hybrid DFT (HSE06) gives a V_O center in baddeleyite-type HfO2 (on the O site with 3 Hf neighbours at a mean 2.08 Å, net spin 1 μB at charge +1 and 0 μB at charge 0, in a metastable form at charge 0) (remark: the host also self-traps holes; such energies were too low in their lab check) a vertical transition energy for radiative hole capture, initial charge state 0 of 3.04 eV and an E_opt (vertical), hole photoionization to the valence band from charge +1 of 5.12 eV. hybrid DFT (HSE06) predicts that a Be_Si center in 4H-SiC (P63mc, No. 186) (on the hexagonal site of Si, net spin 1 μB at charge -1 and 0 μB at charge -2) (remark: such energies were too low in their lab check) has a vertical luminescence energy for conduction-band electron capture, initial defect charge -1 of 1.28 eV, a vertical photoionization energy for electron emission from charge state -2 of 2.51 eV, a vertical transition energy for radiative hole capture, initial charge state -2 of 0.63 eV and an E_opt (vertical), hole photoionization to the valence band from charge -1 of 1.86 eV. HISS gives the (S_Si + C_i) complex in diamond cubic Si (net spin 1 μB at charge +1 and 0 μB at charge 0) (remark: the same atoms are lower as another defect; such values missed their lab check) a vertical luminescence energy for conduction-band electron capture, initial defect charge +1 of 0.92 eV, a vertical photoionization energy for electron emission from charge state 0 of 1.21 eV, a vertical transition energy for radiative hole capture, initial charge state 0 of 0.22 eV and an E_opt (vertical), hole photoionization to the valence band from charge +1 of 0.51 eV. DD-r2SCAN predicts that Ga on C's site in C (Fd-3m) (net spin 1 μB at charge 0 and 0 μB at charge -1) (remark: such values missed their lab check) has a vertical luminescence energy for conduction-band electron capture, initial defect charge 0 of 4.20 eV, a vertical photoionization energy for electron emission from charge state -1 of 4.69 eV, a vertical transition energy for radiative hole capture, initial charge state -1 of 0.90 eV and an E_opt (vertical), hole photoionization to the valence band from charge 0 of 1.38 eV. DFT (r2SCAN) predicts that Re on Si's site in beta-Si3N4 (P63/m) (net spin 2 μB at charge +1 and 1 μB at charge 0) (remark: such energies were too low in their lab check) has a vertical luminescence energy for conduction-band electron capture, initial defect charge +1 of 2.68 eV, a vertical photoionization energy for electron emission from charge state 0 of 3.89 eV, a vertical transition energy for radiative hole capture, initial charge state 0 of 1.10 eV and an E_opt (vertical), hole photoionization to the valence band from charge +1 of 2.30 eV. HISS gives a P_O center in alpha-quartz SiO2 (net spin 2 μB at charge +1 and 1 μB at charge 0) (remark: the spin is unsure; such values missed their lab check) a vertical luminescence energy for conduction-band electron capture, initial defect charge +1 of 4.65 eV, a vertical photoionization energy for electron emission from charge state 0 of 7.29 eV, a vertical transition energy for radiative hole capture, initial charge state 0 of 1.68 eV and an E_opt (vertical), hole photoionization to the valence band from charge +1 of 4.32 eV. hybrid DFT (HSE06) predicts that a Ca_Ga center in α-GaN (net spin 1 μB at charge 0 and 0 μB at charge -1) (remark: such energies were too low in their lab check) has a vertical luminescence energy for conduction-band electron capture, initial defect charge 0 of 2.09 eV and an E_opt (vertical), hole photoionization to the valence band from charge 0 of 1.12 eV. DD-r2SCAN predicts that a Re_Zr center in monoclinic ZrO2 (net spin 0 μB at charge -3 and 1 μB at charge -4, in a metastable form at charge -3) (remark: one charge is never the lowest (negative U); a lower electronic state was found; the host also self-traps holes; such values missed their lab check) has a vertical transition energy for radiative hole capture, initial charge state -4 of 3.49 eV and an E_opt (vertical), hole photoionization to the valence band from charge -3 of 5.50 eV.